Calculated properties

According to r2SCAN, tetragonal Hf3Sr4O10 (I4/mmm) (-0.5% biaxial strain in the (110) plane) has a strain along the (110) plane normal of 0.357 %.
According to BEEF-vdW, GeSiO4 (I41md) (+3% biaxial strain in the (001) plane) has an atomic volume of 9 Å3/atom.
At the PET-OMat-S (machine-learned potential) level, trigonal GaZnNi4Hf2 (P-3m1) (-1.6% uniaxial strain along [1-100]) shows a total energy per atom referenced to zero strain of 2.005 meV atom⁻¹ and a uniaxial stress σ (positive in tension) of -2.848 GPa.
According to PBEsol, MnP-type NiSi (Pnma) (+4.5% shear strain between [001] and [010]) has a density of states N(E) averaged over approximately EF ± 0.2 eV of 0.273 states/eV per atom, a total energy per atom referenced to zero strain of 8.713 meV atom⁻¹ and a shear stress τ of 5.171 GPa.